Task: estimate the DFT (LDA) result for ZrNbVW [F-43m] (on the lattice of TiNbVW).
Answer: density of electronic states g(E) within roughly 0.2 eV on either side of the Fermi level 1.313 states/eV per atom and Fermi-surface average of v<sub>F</sub> 4.652 10⁵ m/s

Task: estimate the DFT (PBEsol) result for Ta<sub>2</sub>W<sub>2</sub>Ti [I4mm].
Answer: density of electronic states g(E) within roughly 0.2 eV on either side of the Fermi level 1.200 states/eV per atom, Hill shear modulus 59.37 GPa, Young's modulus (Voigt–Reuss–Hill average) 163.2 GPa, elastic stiffness c11 314.3 GPa, elastic stiffness c12 170.7 GPa and elastic stiffness c13 170.1 GPa